First-principles data

Task: estimate the r2SCAN result for pyrochlore Ca2Ir2O7.
Answer: position of the reflectivity dip 510 nm and reflectance R(λ_dip) 5 %

Q: What does r2SCAN+U give for GaNi2O4 (Fd-3m)?
A: The position of the reflectivity dip is 580 nm and the reflectance R(λ_dip) is 3 %.

Task: estimate the r2SCAN result for Ba3O12Ta4 (Im-3m).
Answer: position of the reflectivity dip 600 nm and reflectance R(λ_dip) 0.0 %